Computed values

Compound & Case & Functional & Mean Be bond length in the bulk-like region of a domain [Å] & avg. Be bond length, DW region [Å] & ⟨d(Be)⟩, saddle point of wall motion [Å] \\
\hline
180° polarization domain wall on (31$\bar{4}$0) in wurtzite-structure BeO & at -4% biaxial strain transverse to the polar axis, IDB* domain wall, kink-to-kink distance 3½ cells, step carried by the kinks already present & r2SCAN+rVV10 & 1.606 & 1.598 & 1.595 \\